DFT results

| Crystal | Case | Theory | Remark | Ionisation energy (from the bulk band edge, mean of both faces) [eV] |
|---|---|---|---|---|
| isolated slab with 4 metal-atom layers built from bulk ferroelectric Pca21 Hf₀.₅Zr₀.₅O₂ in the (110) orientation | bare faces, alternately stacked Hf and Zr planes, polar direction parallel to c | HSE06 on r2SCAN+rVV10 geometries | this method missed its lab check; the k-mesh can miss a band edge | 6.86 |